According to MACE-MPA-0 (machine-learned potential), CrCo4Rh4 (space group Cm) has an incompressibility of 215 GPa.